{"formula": "amorphous HfO2 film on amorphous InGaZn4O7", "case": "O atom (bonded to 1 H at 0.97 Å, 2 Zn at 2.10 to 2.12 Å and 1 Hf at 2.25 Å; bonded to the added H; 1.3 Å into the amorphous InGaZn4O7 from the interface) at an O vacancy with added 2 H (charge +4; 1.2 Å into the amorphous InGaZn4O7 from the interface) in a stack", "xc": "PBEsol ΔSCF on HSE06 geometries", "remark": "atoms' shifts narrowly missed their lab check; one small model of the interface; includes a wider rearrangement of the stack; the passivant doesn't stay bonded at the defect", "core-level O 1s binding-energy shift (relative to the same atom without the defect) [eV]": 2.49, "initial-state part of the O 1s shift (relative to the same atom without the defect) [eV]": 1.81, "final-state (screening) part of the O 1s shift (relative to the same atom without the defect) [eV]": 0.68}
{"formula": "Ti at the coincidence interface of Ru(0001) with β-Si3N4(0001)", "case": "one solute atom per 1.58 nm², matched at 25:3 surface cells, rotated by 30°, Si3N4 strained by 2.6% and 2.6%", "xc": "DFT (r2SCAN)", "remark": "this method missed its lab check; an idealized interface, with no sites tried inside the Si3N4", "Rice-Wang change in the work of separation per solute atom (negative if embrittling) (solute on the Ru fracture surface) [eV]": 0.62, "change in the work of separation per area (solute on the Ru fracture surface) [J/m²]": 0.06}
{"formula": "lanthana (La2O3)", "sg": "P-3m1, No. 164", "case": "A-type structure, in tension along [0001], other stresses relaxed", "xc": "DFT (r2SCAN)", "true tensile stress (at 15% tensile strain) [GPa]": 11.3, "true tensile stress (at 16.2% tensile strain) [GPa]": 11.2, "true tensile stress (at 17.5% tensile strain) [GPa]": 10.8}
{"formula": "zinc–cadmium neutral-atom pair in isolation", "case": "lowest electronic state found, head-on collision, by centre-of-mass energy", "xc": "scalar-relativistic PBE0", "remark": "not checked against measurements", "distance of closest approach (at 1 eV) [Å]": 2.263, "distance of closest approach (at 3 eV) [Å]": 1.976, "distance of closest approach (at 10 eV) [Å]": 1.662, "distance of closest approach (at 30 eV) [Å]": 1.391, "distance of closest approach (at 100 eV) [Å]": 1.113, "distance of closest approach (at 300 eV) [Å]": 0.866}
{"formula": "non-polar orthorhombic (Pbcn) HfO2 with Si on 6.25% of the cation sites, with the dopants filling adjacent cation planes in turn, normal to the polar phase's b axis", "case": "stress-free, Hf30Si2O64 cell", "xc": "DFT (r2SCAN)", "remark": "not checked against measurements", "energy relative to the polar Pca21 phase [meV per formula unit]": 27.5}
{"formula": "(10-10) surface of LaCl3", "case": "reaction La* + NH3(g) → La(NH3)* at a top La atom (originally bonded to 8 Cl), 1.96 nm² cell", "xc": "ωB97M-V//r²SCAN+rVV10", "remark": "not checked against measurements", "reaction energy of the ligand's uptake [eV]": -1.27}
{"formula": "(0001)-oriented β-Si3N4 with 6.0 NH2 and 6.0 NH surface species per nm²", "case": "band of the rock of CH3 bonded to O (2 modes per cell) at the reacting site after the step N-H* + Hf(MeCp)2Me(OMe) → N-Hf(MeCp)2(OMe)* + CH4, 1.5 nm² cell", "xc": "DFT (PBEsol)", "remark": "such values missed their lab check in r2SCAN+rVV10; the product may have lower forms", "harmonic wavenumber (intensity-weighted mean) [cm-1]": 1127}
{"formula": "amorphous Si2N2O with 1.7 NH2, 3.4 OH and 3.4 NH per nm²", "case": "surface N atom (bonded to 2 H and Si; level with the surface's top heavy atom; one of 2 alike)", "xc": "r²SCAN+rVV10", "remark": "one small patch, and a learned potential made the glass; the surface is metastable, as it has a lower form", "bond length N-H [Å]": 1.01, "bond length N-Si [Å]": 1.71}
{"formula": "a-InGaZnO4 (cooling rate 270 K/ps)", "case": "In atom (bonded to 5 O; 3.83 Å from the defect) at interstitial H (charge -1; as a hydroxyl; nearest metals Ga at 2.4 Å, In at 2.5 Å, Zn at 2.5 Å, In at 2.8 Å and In at 2.8 Å)", "xc": "DFT (r2SCAN)", "remark": "not checked against measurements; a learned potential made the glass; metals trap two of the electrons, and in HSE06 such forms are almost never as stable as charge +1; includes a lasting rearrangement of the glass; without the cell's charged background, about 0.2 eV higher per unit of positive charge; with the core hole its sign may differ", "initial-state In 1s binding-energy shift (relative to its element's mean in the defect-free film) [eV]": 0.51, "initial-state In 1s binding-energy shift (relative to the same atom without the defect) [eV]": 0.01}
{"formula": "Si-doped stepped Rh(211) (one dopant atom on the Rh site 4.5 Å below the surface)", "xc": "rev-vdW-DF2", "height of Si above the clean surface's top atoms [Å]": -4.57, "displacement of Si from the lattice site [Å]": 0.03, "distance from Si to the nearest Rh [Å]": 2.63, "Bader charge of Si [e]": 0.67, "largest displacement of a host atom [Å]": 0.05}
{"formula": "aqueous half-reaction [Cu(CHO2)(H2O)5]⁺ + e⁻ ⇌ [Cu(CHO2)(H2O)3] + 2 H2O", "case": "ligand, in any protonation state: formate", "xc": "r²SCAN-D4/SMD//B3LYP-D4 with 12 explicit outer waters", "remark": "the method's mean absolute error on like measurements is 0.30 V", "standard reduction potential vs SHE [V]": -0.01}
{"formula": "amorphous Al2O3 with 7.2 OH per nm²", "case": "H2 adsorbed on a full inhibitor layer of iodoethane (bound by EtI + H* → C2H5* + HI; 4.5 per nm²), 1.11 nm² cell, gas at 10 Pa", "xc": "transition-state theory on HSE06-D3(BJ)//r²SCAN+rVV10", "remark": "r2SCAN+rVV10 missed its lab check on layers' densities and losses; one patch of a glass that a learned potential made; the slab has a lower form", "log10 of the equilibrium fractional coverage by the intact molecule, ignoring reactions (250 °C)": -7.6}
{"formula": "ZrO2 in the monoclinic P21/c phase with cation-site fractions of 12.5% Gd and 6.25% Ge and a compensating O-site vacancy fraction of 3.12%", "case": "stress-free, one quasi-random Zr26Gd4Ge2O62 cell", "xc": "hybrid DFT (HSE06)", "remark": "not checked against measurements", "mean optical permittivity": 4.34}
{"formula": "a shorted capacitor of tetragonal (P4mm) KNbO3 (001) between TiN(001) electrodes", "case": "17 cation planes thick, ending in KO, rock-salt TiN strained to fit the film, abrupt single-domain model, polarity named as it started, planes counted from the interface that the polarization points away from", "xc": "r²SCAN+rVV10", "remark": "not checked against measurements; the electrode is strained by up to 6.0%; the film lost most of its polarization as it relaxed", "density of states at the Fermi level in cation plane 13 [per eV per cation]": 0.0091, "density of states at the Fermi level in cation plane 14 [per eV per cation]": 0.58, "density of states at the Fermi level in cation plane 15 [per eV per cation]": 0.0067, "density of states at the Fermi level in cation plane 16 [per eV per cation]": 0.55, "density of states at the Fermi level in cation plane 17 [per eV per cation]": 0.016}
{"formula": "cadmium–cesium neutral-atom pair in isolation", "case": "lowest electronic state found, relative to the separate atoms", "xc": "scalar-relativistic Hartree-Fock", "remark": "not checked against measurements", "interaction energy (0.8 Å apart) [eV]": 757.8, "interaction energy (0.9 Å apart) [eV]": 484.1, "interaction energy (1 Å apart) [eV]": 308.4, "interaction energy (1.1 Å apart) [eV]": 199.0, "interaction energy (1.2 Å apart) [eV]": 131.4, "interaction energy (1.3 Å apart) [eV]": 89.10}
{"formula": "a shorted capacitor of wurtzite AlN (0001) between Mo(110) electrodes", "case": "12 cation planes thick, bcc Mo strained to fit the film, abrupt single-domain model", "xc": "TASK on r²SCAN+rVV10 geometries", "remark": "the same calculation in r2SCAN+rVV10 missed its lab check; includes any change in the interface's bonding", "change in the electron barrier on polarization switching (pointing away from the electrode minus toward it) [eV]": -0.69}